[MACE-MPA-0 (machine-learned potential)] Cr3Fe2Al6 in Immm: max. Γ phonon freq. (computed cell) = 288.3 cm^-1
[PET-OMat-S (machine-learned potential)] Ir2TiZr5 in P-4m2: max. Γ phonon freq. (computed cell) = 279.9 cm^-1
[WC] CsF6H3Tl2 in C2/m: max. Γ phonon freq. (computed cell) = 1754 cm^-1, energy of mixing ΔE_mix (reference states: CsHF2 and TlHF2, both in space group R-3m) = -0.325 meV/atom
[DFT-PBEsol] Cs2AgAuCl2F4 in Fmmm: max. Γ phonon freq. (computed cell) = 510.3 cm^-1
[EAM (force field)] TiCu5Ag3 in Imm2: max. Γ phonon freq. (computed cell) = 245.4 cm^-1
[EAM (force field)] Al3CoNiW3 in P-62c: max. Γ phonon freq. (computed cell) = 296.4 cm^-1, energy of mixing ΔE_mix (reference states: W3Co2Al3 and W3Ni2Al3, both in space group P-62m) = 0.244 meV/atom
[PET-OMAD-S (machine-learned potential)] ZnHgPb8Se8Te2 in Amm2: max. Γ phonon freq. (computed cell) = 204.6 cm^-1
[DFT-r2SCAN] Ge in I4/mmm: max. Γ phonon freq. (computed cell) = 309.1 cm^-1